reaction Rh(Me-amd)(CO)2(g) + 3 O2(g) → Rh(s) + 4 CO2(g) + 2 HCN(g) + 7/2 H2(g), Me-amd: N,N'-dimethylacetamidinate by RPBE//rev-vdW-DF2 (remark: this method missed its lab check, putting depositions too far uphill) -> electronic reaction energy -9.50 eV, reaction free energy with each gas at 1 bar (200 °C) -13.44 eV, reaction free energy with each gas at 1 bar (300 °C) -14.10 eV, reaction free energy with each gas at 1 bar (400 °C) -14.77 eV
reaction Ru(EtCp)2(g) + 14 O2(g) → Ru(s) + 14 CO2(g) + 9 H2(g) by rev-vdW-DF2 (remark: this method missed its lab check, putting depositions too far uphill) -> electronic reaction energy -54.26 eV, reaction free energy with each gas at 1 bar (200 °C) -59.84 eV, reaction free energy with each gas at 1 bar (300 °C) -60.74 eV, reaction free energy with each gas at 1 bar (400 °C) -61.67 eV
reaction MoBr4(g) + SiH4(g) → Mo(s) + SiBr4(g) + 2 H2(g) by optB88-vdW//rev-vdW-DF2 (remark: this method missed its lab check, putting depositions too far uphill) -> electronic reaction energy -1.92 eV, reaction free energy with each gas at 1 bar (200 °C) -2.25 eV, reaction free energy with each gas at 1 bar (300 °C) -2.31 eV, reaction free energy with each gas at 1 bar (400 °C) -2.37 eV